rev-vdW-DF2 predicts that the reaction AlHCl* → AlCl* + H* on Co(0001) (remark: the saddle is mainly another motion than the bond's breaking) has a Al-H distance in the transition state (breaking bond) of 1.61 Å, a magnitude of the transition state's imaginary frequency (rigid slab) of 89 cm-1, a net Bader charge on the adsorbate in the transition state of 0.50 e and a zero-point correction to the forward barrier of -0.02 eV. rev-vdW-DF2 predicts that *AlHCl → *AlCl + *H on theta-CuAl$_{2}$(001) (Al-terminated) has a Al-H distance in the transition state (breaking bond) of 3.89 Å, a magnitude of the transition state's imaginary frequency (rigid slab) of 18 cm-1, a net Bader charge on the adsorbate in the transition state of -0.77 e and a zero-point correction to the forward barrier of -0.04 eV.